At the r²SCAN+rVV10 level, the reaction [CH3O]* + Ru(dmbd)(CO)3 → [CH3O]Ru(dmbd)(CO)2* + CO (Ru(dmbd)(CO)3 = tricarbonyl(2,3-dimethylbutadiene)ruthenium) at a full inhibitor layer of trimethoxy(propyl)silane (bound by Si(nPr)(OMe)3 → SiC5H13O2* + CH3O*; 1.7 per nm²), less one molecule per cell, on bare (100) face of TiN (1.78 nm² supercell) (remark: not checked against measurements; from a constrained structure, not a true saddle; its electronic state is in doubt; the constraint may raise the top) shows a transition-state level, with the zero of energy at the separated reactants of 1.00 eV and a transition-state energy relative to the adsorbed state of 2.72 eV.

According to r²SCAN+rVV10, the reaction Ru(tmm)(CO)3 → Ru(tmm)(CO)2* + CO (Ru(tmm)(CO)3 = tricarbonyl(trimethylenemethane)ruthenium) at a full inhibitor layer of CF3COOH (bound by CF3COOH + NH2* → C2O2F3* + NH3; 3.4 per nm²) on amorphous Si3N4 with 4.3 NH2 and 4.3 NH per 100 Å² of surface (1.16 nm² supercell) (remark: not checked against measurements; its edge-sharing tetrahedra may be unusually reactive; one patch of a glass that a learned potential made; the slab has a lower form) has a transition-state level, with the zero of energy at the separated reactants of 1.61 eV, a transition-state energy relative to the adsorbed state of 2.22 eV, an inhibitor-induced shift in transition-state energy (inhibited minus uninhibited surface, each at its best site) of 0.70 eV, a reaction energy from the separated reactants to the adsorbed products of 1.40 eV and a net reaction energy with reactants and products at infinite separation of 1.54 eV.

At the ωB97M-V//r²SCAN+rVV10 level, the reaction O-H* + AlMe2Cl → O-AlMeCl* + CH4 (first ligand exchange) on amorphous Ta2O5 with a surface OH concentration of 4.7 per nm² (1.27 nm² surface cell) (remark: r2SCAN+rVV10 missed its lab check on barriers; one patch of a glass that a learned potential made) shows a ΔE‡ measured from the infinitely separated reactants of -1.43 eV and an E_a,rev (from adsorbed products) of 0.84 eV.

According to optB88-vdW//r²SCAN+rVV10, the reaction AlMe3 → AlMe2* + Me* (AlMe3 = trimethylaluminium) at a full inhibitor layer of aniline (bound by aniline → C6H6N* + ½ H2; 1.9 per nm²), less one molecule per cell, on clean Ru(0001) (1.57 nm² supercell) (remark: not checked against measurements; other bonds change too) has a transition-state level, with the zero of energy at the separated reactants of -2.06 eV and a reaction energy from the separated reactants to the adsorbed products of -2.25 eV.

At the rev-vdW-DF2//r²SCAN+rVV10 level, the reaction Ru(EtCp)2 → C14H17Ru* + H* (by C-H scission; Ru(EtCp)2 = bis(ethylcyclopentadienyl)ruthenium) at a full inhibitor layer of hexafluoroacetylacetone (enol) (bound by Hhfac → C5HO2F6* + ½ H2; 2.7 per nm²) on clean Cu(111) (1.48 nm² supercell) (remark: not checked against measurements; the inhibitors move aside, over an unknown barrier) shows a transition-state level, with the zero of energy at the separated reactants of 1.22 eV, a transition-state energy relative to the adsorbed state of 1.66 eV, an inhibitor-induced shift in transition-state energy (inhibited minus uninhibited surface, each at its best site) of 0.88 eV and a reaction energy from the separated reactants to the adsorbed products of 0.72 eV.

According to rev-vdW-DF2//r²SCAN+rVV10, the reaction Mo(CO)6 → Mo(CO)5* + CO* at a full inhibitor layer of 1,2,4-triazole (bound by triazole → C2H3N3*; 2.7 per nm²) on clean W(110) (1.48 nm² supercell) (remark: not checked against measurements; an unconfirmed saddle) has a transition-state level, with the zero of energy at the separated reactants of -0.70 eV and an inhibitor-induced shift in transition-state energy (inhibited minus uninhibited surface, each at its best site) of 4.15 eV.

At the rev-vdW-DF2//r²SCAN+rVV10 level, the reaction Ru(tmm)(CO)3 → Ru(tmm)(CO)2* + CO (Ru(tmm)(CO)3 = tricarbonyl(trimethylenemethane)ruthenium) at a full inhibitor layer of (dimethylamino)trimethylsilane (bound by SiMe3(NMe2) + H* → SiC3H9* + C2H7N; 2.8 per nm²), less one molecule per cell, on OH-terminated amorphous SiO2 (4.1 OH nm⁻²) (1.45 nm² supercell) (remark: not checked against measurements; one patch of a glass that a learned potential made; the slab has a lower form) shows a transition-state level, with the zero of energy at the separated reactants of 1.37 eV, a transition-state energy relative to the adsorbed state of 1.89 eV, an inhibitor-induced shift in transition-state energy (inhibited minus uninhibited surface, each at its best site) of 0.28 eV, a reaction energy from the separated reactants to the adsorbed products of 0.97 eV and a net reaction energy with reactants and products at infinite separation of 1.19 eV.

According to r²SCAN+rVV10, the reaction [C2H3O2]* + Hf(NMe2)4 → NMe2* + [C2H3O2]Hf(NMe2)3* (Hf(NMe2)4 = tetrakis(dimethylamido)hafnium) at a full inhibitor layer of acetic acid (bound by AcOH → C2H3O2* + ½ H2; 6.8 per nm²) on clean Co(0001) (1.47 nm² supercell) (remark: not checked against measurements; from a constrained structure, not a true saddle) has a transition-state level, with the zero of energy at the separated reactants of 2.38 eV and a transition-state energy relative to the adsorbed state of 2.85 eV.

According to optB88-vdW//r²SCAN+rVV10, the reaction Hf(NMe2)4 → C8H23HfN4* + H* (by C-H scission; Hf(NMe2)4 = tetrakis(dimethylamido)hafnium) at a full inhibitor layer of ethanol (bound by EtOH → C2H5O* + ½ H2; 4.2 per nm²) on clean Pt(111) (1.67 nm² supercell) (remark: not checked against measurements; from a constrained structure, not a true saddle; the reference layer relaxed to a lower form) has a transition-state level, with the zero of energy at the separated reactants of -0.82 eV and an inhibitor-induced shift in transition-state energy (inhibited minus uninhibited surface, each at its best site) of 2.09 eV.

At the rev-vdW-DF2 on r²SCAN+rVV10 geometries level, the reaction Al-O + H2 → Al-H + H-O of one molecule with one Al-O bond in glassy Al2O3 (one bond chosen as representative, 1.79 Å long, coordination 5 O at the attacked Al and 3 Al at the leaving O, angles to the bond at that O 121° and 129°) (remark: barely checked against measurements; a learned potential made the glass; probably about 0.2 eV too low, to judge by coupled cluster on molecules; the search is unsure in glasses with a metal; the attacked bond doesn't fully break; a higher saddle may lie on the way) shows a reaction barrier measured from the free molecule and the empty glass of 2.71 eV.

According to r²SCAN on r²SCAN+rVV10 geometries, the reaction Si-CH3 + HBr → Si-Br + CH4 of one molecule with one Si-CH3 bond in Si27C18O45H54 model of organosilicate glass (SiCOH) with a methyl-to-silicon ratio of 2:3 (for one 1.83 Å Si–C bond selected for low transition-state energy, attacked Si coordinated by 3 O and 1 C, leaving C by 3 H and 1 Si, at 110°, 110° and 113° to the breaking bond) (remark: barely checked against measurements; the glass is a bond-switching model; probably about 0.2 eV too low, to judge by coupled cluster on molecules) has a reaction barrier measured from the free molecule and the empty glass of 1.47 eV and an energy barrier relative to the most stable pre-reaction complex at the bond of 1.56 eV.

At the r²SCAN+rVV10 level, the reaction Si-C + NH3 → Si-NH2 + H-C of one molecule with one Si-C bond in non-crystalline SiC hydrogenated to 42 at.% H (cell formula Si40C44H60) (at a representative 1.88 Å Si–C bond, with the attacked Si coordinated by 4 C, and the leaving C by 2 H and 2 Si at 107°, 108° and 111° to that bond) (remark: barely checked against measurements; the glass is a bond-switching model; probably about 0.2 eV too low, to judge by coupled cluster on molecules) shows a reaction barrier measured from the free molecule and the empty glass of 3.48 eV and an energy barrier relative to the most stable pre-reaction complex at the bond of 3.85 eV.

At the r²SCAN+rVV10 level, the reaction [C6H5N]H* + Ru(EtCp)2 → [C6H5N]Ru(EtCp)* + EtCpH (Ru(EtCp)2 = bis(ethylcyclopentadienyl)ruthenium) at a full inhibitor layer of aniline (bound by aniline + OH* → C6H6N* + H2O; 4.2 per nm²), less one molecule per cell, on OH-terminated amorphous HfO2 (6.7 OH nm⁻²) (1.19 nm² supercell) (remark: not checked against measurements; one patch of a glass that a learned potential made) shows a transition-state level, with the zero of energy at the separated reactants of 2.08 eV, a transition-state energy relative to the adsorbed state of 2.87 eV, a reaction energy from the separated reactants to the adsorbed products of 1.57 eV and a net reaction energy with reactants and products at infinite separation of 1.90 eV.

According to rev-vdW-DF2 on r²SCAN+rVV10 geometries, the reaction Si-Si + H2O → Si-OH + H-Si of one molecule with one Si-Si bond in amorphous silicon nitride with excess silicon and 13 at.% incorporated H (SiN:H, simulated as Si52N56H16) (at one 2.37 Å bond picked for a low product, with the attacked Si bonded to 3 N and 1 Si, and the leaving Si to 3 N and 1 Si at angles of 98°, 98° and 117° to the bond) (remark: barely checked against measurements; the glass is a bond-switching model; probably about 0.2 eV too low, to judge by coupled cluster on molecules) has a reaction barrier measured from the free molecule and the empty glass of 2.22 eV and an energy barrier relative to the most stable pre-reaction complex at the bond of 1.67 eV.

At the r²SCAN+rVV10 level, the etch step (*Si)GeCl3 + H(g) → *Si• + GeHCl3(g) (H• breaking the last Ge-Si back bond, from the Ge side) on Si(111), with one H on each top Si atom (1.15 nm² cell) (remark: this method missed its lab check on barriers; semilocal DFT tends to lower or remove radicals' barriers; the saddle covers only a later part of the step) shows a relative energy of the transition state, with the separated reactants as zero of -0.21 eV.

According to r²SCAN on r²SCAN+rVV10 geometries, the reaction Si-H + H2 → Si-H + H2 of one molecule with one Si-H bond in amorphous hydrogenated silicon carbonitride (a-SiCN:H) containing 39 at.% hydrogen (Si36N22C28H54 model) (at one 1.48 Å Si–H bond selected for a low transition-state energy, attacked Si coordinated by 1 H and 3 C, leaving H by 1 Si) (remark: barely checked against measurements; the glass is a bond-switching model; other bonds change too; probably about 0.2 eV too low, to judge by coupled cluster on molecules; the highest of 2 saddles) has a reaction barrier measured from the free molecule and the empty glass of 1.90 eV and an energy barrier relative to the most stable pre-reaction complex at the bond of 1.61 eV.